First-principles data

## the first transition state in the aqueous cleavage of the Ge-N bond of GeF3-NH2 (a cluster model of the oxidised surface of a nitride of Ge) by OH⁻, 3 further explicit waters, etchant at 1 mol/L, associative path; at this point: Ge-O forms and H transfer
B3LYP-D4/C-PCM results
Ge-N distance (bond to the leaving group): 1.779 Å
magnitude of the imaginary frequency: 53 cm-1
Ge-O distance (forming bond): 3.386 Å
angle between the forming bond and the bond to the leaving group: 83 degrees

## second transition state in the aqueous cleavage of the Ge-N bond of GeF3-NH2 (a cluster model of the oxidised surface of a nitride of Ge) by OH⁻, 3 further explicit waters, etchant at 1 mol/L, associative path; at this point: Ge-O forms
B3LYP-D4/C-PCM results
Ge-N distance (bond to the leaving group): 1.867 Å
magnitude of the imaginary frequency: 84 cm-1
Ge-O distance (forming bond): 2.735 Å
angle between the forming bond and the bond to the leaving group: 80 degrees